{"formula": "ordered Ta0.25Nb0.75", "case": "(110) thin film, ≈12 Å thick, Nb → W substitution at the outermost Nb sites", "xc": "GGA-PBEsol", "density of states within about 0.2 eV of the Fermi level [states/eV per atom]": 1.181}
{"formula": "SnO", "case": "nitrogen dopant on an oxygen site in a sheet, 1 of 18 replaced", "xc": "r²SCAN+D3(BJ)", "calculated widest gap near the Fermi level [eV]": 2.897, "calculated gap between filled and empty levels [eV]": 0.000}